Computed values

r2SCAN run on orthorhombic titanium disilicide (Cmcm, no. 63), added Ga atom, kick-out configuration on an Si site finished: local magnetic moment on Ga = 0 μB, relaxation volume ΔV_rel = 22.6 Å^3, minimum Ga-Si distance = 2.33 Å, minimum Ga-Ti distance = 2.54 Å